- Ca2Fe9O13 (C2/m), (001) slab, terminated by CaO over O: r²SCAN WF 2.25 eV
- Sr3AsN (Pnma), (121) surface, ending in Sr (out of 4 Sr) over 3 Sr (out of 4 Sr) and Sr, from the bulk band edges: r2SCAN+rVV10 electron affinity 0.74 eV
- SrTa2V2O11 (Cm), (001) slab, terminated by half a plane of SrO2 over V and 2 O, from the bulk band edges: HSE E_vac − E_VBM 6.91 eV
- BiFeIrO6 (P-31c), (0001) slab, terminated by half a plane of Fe over 3 O: r²SCAN μ_loc (topmost Fe atoms) 3.66 μB, μ_loc (topmost Ir atoms) 0.51 μB
- La2Ni7 (R-3m), (0001) surface, ending in half a plane of Ni over La: r²SCAN scalar surface stress ½ Tr f (positive if tensile) 3.4 N/m
- Zr3Sn2Se8 (C2/m), Sn vacancy: r2SCAN+rVV10 with HSE06 band edges (remark: further charges may be stable) (−2/0) thermodynamic transition level above the valence band edge 0.06 eV, (−2/0) thermodynamic transition level below the conduction band edge 0.84 eV
- CrGeWO6 (P4_2nm), (110) slab, terminated by O (out of 3 O) over 2 O (out of 3 O) and Cr2Ge2W2O6: r2SCAN+U surface energy per unit area 1.23 J/m²
- strontium peroxide (C2/c), fluorine-for-oxygen substitution: HSE (0/+1) thermodynamic transition level above the valence band edge 1.34 eV, (0/+1) thermodynamic transition level below the conduction band edge 3.84 eV, (−1/0) thermodynamic transition level above the valence band edge 1.72 eV, (−1/0) thermodynamic transition level below the conduction band edge 3.45 eV